[r²SCAN+rVV10] Hf0.5Zr0.5O2 (polar orthorhombic Pca2₁) doped with Ca on 6.25% of the cation sublattice and charge-balanced by vacancies on 3.12% of O sites, film orientation (001), +2% biaxial strain, single quasi-random Hf15Zr15Ca2O62 supercell, lowest unconstrained path located for switching 32 formula units (remark: not checked against measurements; its saddle is one of uniform reversal): activation barrier for ferroelectric switching = 32.0 meV per formula unit
[PBEsol ΔSCF on r²SCAN+rVV10 geometries] Ru(0001) with 1 ML of H in fcc sites, C atom (in C8H22N2Si; bonded to 3 C and N; C-C 1.52 to 1.53 Å, C-N 1.54 Å) of reacted SiH2(NHtBu)2 (turned into C8H23N2Si (with H from the slab, on Ru)), coverage = 0.63/nm2 (remark: not checked against measurements; other products may be lower; the hole is probably overscreened in this small cell; a charge-transfer final state, so the main line may lie higher): core-level C 1s binding-energy shift (relative to C bonded to N and 3 C in gaseous SiH2(NHtBu)2, after adding the adsorbate-free surface's work function) = 0.78 eV
[r²SCAN+rVV10] amorphous HfO2 with 6.7 OH per nm², C atom (in C2H6ClSi; bonded to 3 H and Si; one of 2 alike) of reacted SiMe2Cl2 (split into C2H6ClSi (on O) and Cl (on Hf)), coverage 0.84 per nm² (remark: one small patch, and a learned potential made the glass; other products may be lower): length of the C–H bond = 1.09 Å, length of the C–Si bond = 1.85 Å, perpendicular height above the outermost heavy atom of the adsorbate-free substrate = 2.2 Å
[r²SCAN+rVV10//rev-vdW-DF2] the reaction Ta(CH3)3Cl2* → Ta(CH3)3Cl* + Cl* on Si-terminated TaSi2(10-12) precovered with 3.9 N(CH3)2 per nm², 1.53 nm² cell (remark: the same calculation in rev-vdW-DF2 missed its lab check on clean surfaces' barriers): activation energy (E_a) relative to the adsorbed reactant state = 1.31 eV, transition-state energy relative to the gas-phase reactant = 0.75 eV
[r²SCAN on HSE06 geometries] α-aluminum oxide, magnesium–carbon complex (Mg_Al–C_O), charge 0, spin 1/2, about C1 symmetry, nucleus: Al with 5 O at 1.79 to 2.06 Å and 1 C at 2.00 Å, 2.0 Å from the atom with the most spin (remark: the sign means little, as η is near 1): aluminum-27 nuclear quadrupole coupling eQV_zz/h = -6.53 MHz
[harmonic transition-state theory on RPBE//rev-vdW-DF2] the reaction CH3CH2I* → CH2CH2I* + H* on Mo(110) precovered with 5.3 I per nm², 1.12 nm² cell (remark: the layer rearranges into a higher form than its reference, and a lower one may exist; the barrier may be too high, as the path starts above the reactants' lowest state; the saddle is mainly another motion than the bond's breaking; further bonds break past the saddle): lg(k_rev/s⁻¹) at 300 °C, site-normalised, unit coverages = 11.4
[HSE06] zinc-blende SiGe, yttrium atom occupying a silicon lattice site, an ordered alloy, charge 0, spin 1/2, about Cs symmetry, nucleus: Si with 4 Ge at 2.39 to 2.40 Å, 5.5 Å from the atom with the most spin, mean of 3 alike (remark: sensitive to the k-mesh; rough, as it's sensitive to the k-mesh; the isotropic part lacks core polarization): isotropic ²⁹Si hyperfine parameter A_iso = -25.2 MHz, ²⁹Si anisotropic HFCC A_aniso (A∥ = A_iso + 2A_aniso) = -3.96 MHz
[r2SCAN] amorphous oxide with a metal composition of In:Ga:Zn = 1:3:6, O atom (bonded to 2 Ga and 1 Zn at 1.85 to 2.00 Å), quenched structure 5, no defects (remark: such values missed their lab check; a learned potential made the glass): ¹⁷O NMR quadrupolar coupling parameter C_Q = 4.44 MHz, quadrupole asymmetry parameter η = 0.65
[rev-vdW-DF2//r²SCAN+rVV10] hydroxylated MgO(111), with 13.1 bridging OH per nm², reaction O-H* + ZnEt2 → O-ZnEt* + C2H6 (first ligand exchange), 0.91 nm² supercell (remark: not checked against measurements): initial-state adsorption energy ΔE_ads (negative if energetically favourable) = -0.51 eV, overall reaction energy ΔE (isolated reactants → isolated products) = -1.19 eV, energy change on going from infinitely separated reactants to surface-bound products, before any desorb = -1.43 eV, ΔE for desorption of the volatile product = 0.24 eV
[rev-vdW-DF2] reaction Al(dmap)(CH3)2* → Al(CH3)2* + dmap* on Al/Cu-terminated θ-CuAl2(101), dmap: 1-dimethylamino-2-propoxide (remark: DFT didn't follow the whole path): Al-O bond length in the transition state (breaking bond) = 3.13 Å, imaginary frequency of the transition state (magnitude, rigid slab) = 62 cm⁻¹, q_ads(TS), net Bader charge = -0.49 e, zero-point energy correction to the forward activation energy = -0.04 eV
[rev-vdW-DF2] reaction Ti(N(CH3)2)3Cp(g) + N2H4(g) → TiN(s) + CpH(g) + HN(CH3)2(g) + 2 CH3NCH2(g) + 1/2 H2(g) + NH3(g) (remark: this method missed its lab check, putting depositions too far uphill): ΔE_el for the reaction = -0.13 eV, reaction Gibbs energy at 200 °C with all gaseous species at partial pressures of 1 bar = -3.03 eV, reaction Gibbs energy at 300 °C with all gaseous species at partial pressures of 1 bar = -3.56 eV, reaction Gibbs energy at 400 °C with all gaseous species at partial pressures of 1 bar = -4.08 eV
[HSE06] hexagonal boron nitride, nitrogen–magnesium complex (N_B–Mg_B), at the measured lattice, charge +2, spin 1/2, about C1 symmetry, nucleus: N with 3 B at 1.43 to 1.45 Å, 2.4 Å from the atom with the most spin: ¹⁴N isotropic hyperfine coupling constant = 7.23 MHz, ¹⁴N dipolar HFCC A_dip (A∥ = A_iso + 2A_dip) = 2.66 MHz, C_Q(¹⁴N) = 0.26 MHz, η = 0.79, ∫(ρ↑ − ρ↓) dV over the atom's Voronoi cell = 0.043 electrons, s-orbital spin population in the atom's PAW sphere = 0.003 electrons
[r²SCAN+rVV10] amorphous Si3N4 with 4.3 NH2 and 4.3 NH per nm², etch step (*N)2SiF2 + HF(g) + HF(g) → (*N)SiF3 + *NH + HF(g) (HF breaking the Si-N back bond, with a second HF as the proton's relay; once the site has reacted with 1 HF), at the Si that starts bonded to F at 1.59, F at 1.60, N at 1.71 and N at 1.73 Å, whose 1.71 Å bond breaks, 1.16 nm² cell (remark: its edge-sharing tetrahedra may be unusually reactive; one patch of a glass that a learned potential made; one site of one small amorphous model; the surface is metastable, as it has a lower form): d(Si–F) of the new bond in the product = 1.64 Å, d(N–H) of the new bond in the product = 1.01 Å
[r²SCAN+rVV10] supported W3 cluster on SiO2(101) in the α-cristobalite phase, terminated with 4.9 Si-H groups/nm², most favorable adsorption geometry found, cluster unreacted with the surface (remark: this method missed its lab check; rests on an intact structure that is metastable against reacting with the surface): energy released per atom when isolated adatoms aggregate into the cluster (positive if exothermic) = 2.62 eV, reaction energy for cluster(N) → cluster(N−1) + isolated adatom, all adsorbed = 4.06 eV, formation energy per atom with respect to bulk metal = 5.31 eV, E_b/n relative to isolated gas-phase atoms (positive = bound) = 3.04 eV
[r²SCAN+rVV10] pristine Rh(111) slab, band of the bend of OH bonded to three Rh (mixed with the antisymmetric Rh-O stretch of OH bonded to three Rh; 2 modes per cell) at the reacting site after the step H2O → OH* + H* (H2O dissociates at a bond to H), cell area 1.0 nm² (remark: not checked against measurements; the product may have lower forms): infrared band strength per cell for out-of-plane polarisation = 0.0 km/mol
[LAK on r²SCAN geometries] amorphous In-Zn mixed oxide with a molar In-to-Zn ratio of 1:1, O atom (bonded to 3 In and 1 Zn; to 4 In without the defect; 3.82 Å from the defect) at an O vacancy holding two H (charge +2; as one H on metal and a hydroxyl; the missing O was bonded to 3 In; nearest metals In at 1.9 Å, In at 2.3 Å, In at 2.7 Å, Zn at 3.3 Å and Zn at 3.4 Å) (remark: such values missed their lab check; a learned potential made the glass; includes a lasting rearrangement of the glass): ¹⁷O NMR quadrupolar coupling parameter C_Q = 4.95 MHz
[r²SCAN with half a core hole] InGaZnO4 quenched into the amorphous state at 270 K ps⁻¹, O atom (neighbours Zn at 1.89 Å (which has 4 O), Zn at 1.94 Å (4 O), Zn at 2.08 Å (5 O), In at 2.11 Å (6 O)), quenched, defect-free, sample ID 7, 1 eV broadening applied, energy calibrant: measured ZnO peak (remark: not checked against measurements; a learned potential made the glass): O K-edge XANES peak height (absolute cross section, peak 1 of 4) = 0.85 Mb, cross section at the 2nd of 4 maxima in the O K-edge NEXAFS = 0.86 Mb, O K-edge XANES intensity at the top of peak 3 of 4 (as a cross section) = 1.12 Mb, σ_peak (O K-edge, peak 4 of 4) = 0.58 Mb
[HSE06 on r²SCAN geometries] amorphous oxide with a metal composition of In:Ga:Zn = 2:3:1, O atom (bonded to 1 In, 2 Ga and 1 Zn at 1.88 to 2.13 Å), quenched structure 5, no defects (remark: such values missed their lab check; a learned potential made the glass): ¹⁷O NMR quadrupolar coupling parameter C_Q = -2.19 MHz
[HSE06 on r²SCAN geometries] amorphous In-Zn mixed oxide with a molar In-to-Zn ratio of 5:1, O atom (bonded to 2 In and 2 Zn at 1.93 to 2.16 Å), quenched structure 7, no defects (remark: such values missed their lab check; a learned potential made the glass): ¹⁷O NMR quadrupolar coupling parameter C_Q = 1.20 MHz
[rev-vdW-DF2] reaction Zr(N(CH3)2)4* → Zr(CH3NCH2)(N(CH3)2)3* + H* on Al-terminated D023-ZrAl3(110) (remark: this method missed its lab check; the barrier may be too low, as DFT didn't follow the whole path): activation energy (E_a) relative to the adsorbed reactant state = 0.78 eV, transition-state energy relative to the gas-phase reactant = -1.78 eV
[LAK on r²SCAN geometries] R3m InGaZnO4 with Hf substituted for 4% of the Zn atoms (4.9×10²⁰ cm⁻³), crystal with separate Ga and Zn layers, neutral dopants in a periodic supercell, undoped r2SCAN lattice parameters, without SOC (remark: not checked against measurements): ΔE_V on doping (host-core aligned) = -0.025 eV, spectral weight retained by the valence band edge = 84 %, Hf character at the top of the valence band = 0.1 %, change in CBM energy due to doping, with the host atom cores as reference = -0.024 eV, spectral weight retained by the conduction band edge = 99 %, fraction of the conduction band edge state on hafnium = 0.4 %
[rev-vdW-DF2] RuSi(110) (CsCl prototype, Ru/Si termination) with Nb on one Si site 2.1 Å deep: Nb height above the topmost atoms of the clean surface = -2.04 Å, displacement Δr of Nb from its nominal lattice site = 0.07 Å, Nb–Ru NN distance = 2.51 Å, Nb–Si NN distance = 2.91 Å, net Bader charge of Nb = 1.32 e, maximum host-atom displacement Δr_max = 0.14 Å
[HSE06] w-aluminum nitride, yttrium–yttrium complex (Y_Al–Y_Al), charge -1, spin 1/2, about Cs symmetry, nucleus: N with 4 Al at 1.87 to 1.94 Å, 3.64 Å from the atom with the most spin: nitrogen-14 hyperfine interaction tensor eigenvalue closest to zero = 20.4 MHz, ¹⁴N HFC principal value A_ii (second largest in magnitude) = 20.5 MHz, A(¹⁴N) principal value (largest in magnitude) = 23.5 MHz, core-polarization correction to the ¹⁴N Fermi-contact hyperfine coupling = -0.50 MHz
[r2SCAN] cubic gallium(III) phosphide, hafnium atom occupying a gallium lattice site, charge +1, atom: P with 3 Ga at 2.39 Å and 1 Hf at 2.49 Å, 2.5 Å from the defect: net Bader charge on P in the ground state = -1.02 e, Δq_Bader(P) relative to the pristine bulk = -0.22 e